Calculations on theta-Al2O3 (-3% (001) biaxial strain) with rigid-ion Morse (force field) yield a strain energy per atom of 12.70 meV per atom and a mean in-plane stress σ∥ (positive = tensile) of -6.140 GPa.
Calculations on MgS3Se3Zn5 (P3m1) with r²SCAN yield a mean atomic volume of 21.7 A^3/atom.
With GGA-PBEsol, we obtain for CoLa2O4 (I4/mmm) (+1.2% (001) biaxial strain) an out-of-plane strain ε⊥ for the (001) orientation of -0.970 %.
Calculations on AlAs2B (P-4m2) with GGA-PBE yield a Debye temperature from elastic constants of 475.2 K.